DFT results

[PBEsol ΔSCF on r2SCAN+rVV10 geometries] bare non-crystalline InGaZnO4, surface Zn atom (bonded to 3 O, and to N of the adsorbate; 1.5 Å below the adsorbate-free surface's top heavy atom) beside intact adsorbed Zr(NMe2)4, at a coverage of 0.86/nm² (remark: its lab check passed, but had no case like this; one small patch, and a learned potential made the glass; partly dissociated, with a bond stretched by over 18%; its calibration, in a metal, may not carry over): Zn 2p3/2 XPS binding energy referred to the vacuum level of the surface before adsorption and calibrated to a single measured peak = 1027.28 eV